| formula | symmetry | system | theory | remark | result | expt. |
|---|---|---|---|---|---|---|
| (112̄0)-oriented Ti₃Pt₃Ge₂Si surface | P3m1, No. 156 | 6.3 Å film | PET-OMat-S (machine-learned potential) | - | γ_surf 1.86 J m-2 | - |
| ZrTiO₄ (zirconium titanium oxide) | P2₁, No. 4 | (001) face, 10.3 Å film | PBE | - | γ_surf 2.09 J m-2 | - |
| BiSbTe₃ | - | V_Bi[0] defect in a sheet, 20-atom cell | HSEsol | doubtful: a missing or small moment may come from starting with too little spin, or none | net spin magnetisation per cell 0.000 Bohr magnetons; largest local magnetic moment (spin contribution) 0.000 Bohr magnetons | - |
| CdHgS2 | R3m | - | PET-MAD-S 1.6 (machine-learned potential) | - | volume per atom 25.8 Å^3/atom | - |
| Si₄GeSn₃ | Cm, No. 8 | Sn_Ge[0] defect, 32-atom cell, from the pure elements | PBE | - | E_f 0.10 eV | - |
| β-TiCl₃ | - | Zr_Ti defect, 16.7% Zr | PBE+D3(BJ) | doubtful | DOS within ~0.4 eV of E_F 0.470 states/eV per atom | - |
| Sb₄S₃Te₃ | C2/m, No. 12 | isolated sheet, 1 layer | PBE+D3(BJ) | - | calculated band gap 0.64 eV | - |
| NbS | P-3m1 | neutral C interstitial, 36-atom cell, Nb-rich | SCAN | doubtful: it includes the strain energy of another functional's geometry | E_f 2.53 eV | - |
| GeSiCSn | R3m, No. 160 | - | PBEsol | - | heat of formation 0.37 eV/atom | - |
| ZrO₂ (zirconium oxide) | - | (100)-oriented film, about 8 Å thick | HSE06@PBE | - | calculated band gap 5.50 eV | - |
| corundum-type In2O3 | R-3c | (0001) surface, 4.9 Å film | PBE | - | ionization potential (IP) 5.58 eV | In2O3 (Ia-3): ionisation energy 8.15 eV |
| TaW | P2/m | - | PBE | - | calculated band gap 0.00 eV | - |
| MoSe₂ (molybdenum selenide) | - | isolated sheet | PBE | - | calculated band gap 1.45 eV | - |
| monoclinic HfO₂ | - | Liᵢ[0] defect, 24-atom cell, from the pure elements | SevenNet-0+D3(BJ) (machine-learned potential) | - | E_f 0.74 eV | - |
| (112̄0)-oriented Al₂PAs surface | P3m1, No. 156 | 11.8 Å film | PBEsol | - | electron affinity (EA) 3.99 eV | - |
| W₂MoTaN₄ (tungsten molybdenum tantalum nitride) | P3m1, No. 156 | (112̄0) face, 7.2 Å film | PBE | - | calculated band gap 0.00 eV | - |
| MoN (molybdenum nitride) | P6₃/mmc, No. 194 | (101̄0) face, 12.3 Å film | BLYP | - | workfunction 4.27 eV | MoN (phase not stated): work function 5.33 eV (capacitor top electrode material) |
| alpha-SnO | P4/nmm | - | rev-vdW-DF2 | - | heat of formation -1.45 eV/atom | formation enthalpy -286 kJ/mol (298 K) |
| CoNiB (cobalt nickel boride) | Ima2, No. 46 | (010) face, 9.9 Å film | PBE | doubtful: the run may have ended in a false, metastable or unconverged electronic or spin state | DOS within ~0.2 eV of E_F 0.963 states/eV per atom; spin polarization near the Fermi level -19.65 %; largest local magnetic moment (spin contribution) 1.392 Bohr magnetons | - |
| (101̄0)-oriented wurtzite GaN surface | P6₃mc, No. 186 | 11.0 Å film | HSE06@PBE | - | calculated band gap 2.86 eV | bulk GaN (hexagonal, P63mc): band gap 3.44 eV (298 K) |
| Mg2AsI | R3m | (11-20) surface, 8.9 Å film | PW91 | doubtful: it includes the strain energy of another functional's geometry | γ_surf 0.26 J m-2 | - |
| BaTi2As2O | P4/mmm | neutral Ti-on-As antisite, 24-atom cell, from the pure elements | PET-OMat-S (machine-learned potential) | - | E_f 4.48 eV | - |
| (110)-oriented HfTiGe₂Si₂ surface | F222, No. 22 | 8.6 Å film | PET-OMat-S (machine-learned potential) | - | γ_surf 1.74 J m-2 | - |
| WSBr | F-43m | - | PET-OMat-S (machine-learned potential) | - | B_0 48 GPa | - |
| HgZnS₂ (mercury zinc sulfide) | P3m1, No. 156 | (112̄0) face, 7.9 Å film | PBEsol | - | γ_surf 0.26 J m-2 | - |
| ZrTiSe₄ (zirconium titanium selenide) | P2/m, No. 10 | Zrᵢ[0] defect, under +2.4% of biaxial strain in the (100) plane, 24-atom cell, from the pure elements | r2SCAN | doubtful: it includes the strain energy of another functional's geometry | E_f -1.69 eV | - |
| ringwoodite (Mg₂SiO₄) | - | Al_Si defect, 1 in 8 | RPBE | - | net spin magnetisation per cell 1 Bohr magnetons; largest local magnetic moment (spin contribution) 0.078 Bohr magnetons | - |
| CsIO₃ | R3m, No. 160 | P_O defect, 1 in 27 | PBE+D3(BJ) | - | net spin magnetisation per cell 1 Bohr magnetons; largest local magnetic moment (spin contribution) 0.357 Bohr magnetons | - |
| W₄S₅Te₃ | Pm, No. 6 | S_W[0] defect (site 2 of 4), 24-atom cell, from the pure elements | LDA | doubtful: it includes the strain energy of another functional's geometry | E_f 4.69 eV | - |
| Ge2SiN4 | Cc | neutral Si vacancy, 28-atom cell, from the pure elements | PBEsol | - | E_f 10.41 eV | - |
| LiAlO2 | P41212 | (001) surface, 9.4 Å film | HSE06@PBE | - | ionization potential (IP) 7.65 eV | - |
| WMoN₂ (tungsten molybdenum nitride) | P3m1, No. 156 | - | LDA | - | heat of formation -0.71 eV/atom | - |